First-principles data

Compound, Symmetry, Case, Functional, Lowest zone-centre optic mode frequency (negative when imaginary) [cm⁻¹]
KMgBi, P4/nmm, -, DFT (PBEsol), 54.07
monoclinic TiPdTe2S2, "P2/m, No. 10", -, PET-OMat-S (machine-learned potential), -70.04
θ-alumina, -, under +2.25% shear between [001] and [010], DFT (PBE), 187.3
ordered GaTe0.5Se0.5, -, "two-dimensional structure, ε = +2% along the shortest lattice translation, zero transverse strain", DFT (PBE), 49.45
orthorhombic ordered Sn0.25Ge0.75O2, "Cmmm, No. 65", -, DFT (PBEsol), 129.9
monoclinic BaWP2O8, "C2/m, No. 12", -, MACE-MPA-0 (machine-learned potential), 37.73
tetragonal KCuH3, "I4/mcm, No. 140", under uniaxial strain of +1.2% in the [110] direction, PET-OMat-S+D3(BJ) (machine-learned potential), 103.8
trigonal GeSi5, "P3m1, No. 156", "(0001) biaxial strain, ε = +2.25%", DFT (PBEsol), 80.37
rhombohedral bismuth ferrite, -, 7.5 GPa, r2SCAN meta-GGA, 94.20
BiSbS3, -, "sheet, +1.6% biaxial strain in its plane", PET-OMat-S (machine-learned potential), 38.95
trigonal ordered Hf0.5Zr1.5VN3, "P-3m1, No. 164", -, MACE-MPA-0 (machine-learned potential), 49.73
alpha-alane (aluminum hydride), -, -, PET-MAD-S 1.6+D3(BJ) (machine-learned potential), 310.9